{"compound": "Cr–Br pair (neutral atoms, isolated)", "system": "lowest electronic state found, relative to the separated-atom limit", "method": "scalar-relativistic PBE0", "remark": "not checked against measurements", "energy relative to the separated atoms at R = 0.6 Å [eV]": 784.9, "energy relative to the separated atoms at R = 0.7 Å [eV]": 476.2, "energy relative to the separated atoms at R = 0.8 Å [eV]": 294.6, "energy relative to the separated atoms at R = 0.9 Å [eV]": 182.8, "energy relative to the separated atoms at R = 1 Å [eV]": 115.6, "energy relative to the separated atoms at R = 1.1 Å [eV]": 74.04}